Q: What does RPBE give for migration of the O interstitial in Co (Fm-3m) (ferromagnetic, at the highest saddle for diffusion in three dimensions, O next to 4 Co)?
A: The minimum O-Co distance is 1.81 Å, the separation of the oxygen atom from the closest ideal O-neighboring cobalt lattice site is 1.45 Å and the O jump distance is 1.54 Å.

Task: estimate the r²SCAN result for O bound to the Co vacancy in CoAl (Pm-3m) (O next to 1 Co and 4 Al) (remark: run without spin, though r2SCAN would give the crystal moments).
Answer: minimum O-Co distance 1.90 Å, minimum O-Al distance 1.95 Å and off-centre distance of oxygen from the closest ideal cobalt site (vacated) 1.15 Å